Mg2STe in Cm, (010)-oriented surface, film 4.3 angstroms in thickness by PBE → ⟨dNN⟩ 2.474 Å, height difference between the highest and lowest nuclei in the film 3.612 Å, closest atom–atom distance 2.382 Å
B1 TiC, (110)-oriented surface, film 9.2 angstroms in thickness by PBE → ⟨dNN⟩ 2.084 Å, height difference between the highest and lowest nuclei in the film 7.597 Å, closest atom–atom distance 2.025 Å
1T-NiTe2 in P-3m1, (11-20)-oriented surface, film 9.7 angstroms in thickness by PBE → ⟨dNN⟩ 2.507 Å, height difference between the highest and lowest nuclei in the film 7.894 Å, closest atom–atom distance 2.479 Å
HfZrO4 in P2_1, (100)-oriented surface, film 10.1 angstroms in thickness by PBEsol → ⟨dNN⟩ 2.027 Å, height difference between the highest and lowest nuclei in the film 9.241 Å, closest atom–atom distance 1.939 Å